First-principles data

| formula | space group | system | functional | remark | result |
|---|---|---|---|---|---|
| α-cristobalite SiO2(101) with 4.9 Q³ silanols/nm² | - | O atom (in a molecule with no bond to the surface; bonded to H and C; donating an H bond to O) of intact adsorbed tBuCOOH, areal coverage of 0.61 per square nanometer | r2SCAN on r2SCAN+rVV10 geometries | - | Bader charge on O in the ground state -1.23 e; Bader charge of O with the core hole (hole charge included) -0.76 e; core-hole-induced increase in the adsorbate's Bader electron count (overestimates CT) 0.10 |
| amorphous HfO2 with 6.7 OH per nm² | - | O atom (in ClMoO2; bonded to Mo) of the adsorbed product of the step O-H* + MoO2Cl2 → O-MoO2Cl* + HCl, coverage 0.84 per nm² | r2SCAN on r2SCAN+rVV10 geometries | one small patch, and a learned potential made the glass; the product may have lower forms | Bader charge on O in the ground state -0.78 e; Bader charge of O with the core hole (hole charge included) -0.50 e; core-hole-induced increase in the adsorbate's Bader electron count (overestimates CT) 0.39 |
| hydroxylated α-Al2O3(0001) (15.3 bridging OH/nm²) | - | surface O atom (bonded to H and 2 Al, and to In of the adsorbate; donating 2 H bonds to O; 0.1 Å above the adsorbate-free surface's top heavy atom) beside intact adsorbed InEt3, areal coverage of 0.73 per square nanometer | r2SCAN on r2SCAN+rVV10 geometries | - | Bader charge on O in the ground state -1.49 e; Bader charge of O with the core hole (hole charge included) -0.99 e |
| InGaZnO4 (IGZO) | P2/m, No. 10 | V_Zn–Hf_In center, Ga and Zn ordered in rows, charge -1, on the In site with 6 O at 2.17 to 2.23 Å, atom: O with 2 Ga at 1.83 Å and 1 Zn at 2.13 Å, 2.1 Å from the defect | r2SCAN | - | ground-state Bader charge of O -1.27 e; Bader charge difference Δq of O (defective minus pristine crystal) 0.03 e |
| ZnO (zinc oxide) | - | H_i–Ag_Zn center, in the q = 0 charge state | r2SCAN | - | Bader charge on a single O atom at 2.0 Å from the defect centre -1.25 e; ⟨q_Bader⟩ over 2 O atoms at 2.4 Å from the defect centre -1.23 e; Bader charge on a single O atom at 2.5 Å from the defect centre -1.23 e; ⟨q_Bader⟩ over 2 Zn atoms at 3.1 Å from the defect centre 1.28 e; Bader charge on a single Zn atom at 3.2 Å from the defect centre 1.28 e; Bader charge on a single O atom at 3.2 Å from the defect centre -1.27 e |
| Ru(0001) surface with a 1/4 ML p(2×2) oxygen adlayer in hcp hollow sites | - | surface O atom (bonded to Ru, and to 2 Si of the adsorbate; 1.0 Å above the adsorbate-free surface's top heavy atom) beside reacted trisilylamine (split into H4NSi3 (on O and Ru) and 5 × H (on Ru)), areal coverage of 0.99 per square nanometer | r2SCAN on r2SCAN+rVV10 geometries | other products may be lower | Bader charge on O in the ground state -1.52 e; Bader charge of O with the core hole (hole charge included) -0.95 e |
| monoclinic zirconia | - | O_i–H_i center, O site (3 × Zr, 2.05–2.16 Å), q = +1 | r2SCAN | - | Bader charge on a single O atom at 2.7 Å from the defect centre -0.72 e; Bader charge on a single O atom at 2.9 Å from the defect centre -1.36 e; Bader charge on a single O atom at 3.1 Å from the defect centre -1.31 e; Bader charge on a single O atom at 3.3 Å from the defect centre -1.30 e; Bader charge on a single O atom at 3.5 Å from the defect centre -1.35 e; Bader charge on a single Zr atom at 3.5 Å from the defect centre 2.67 e |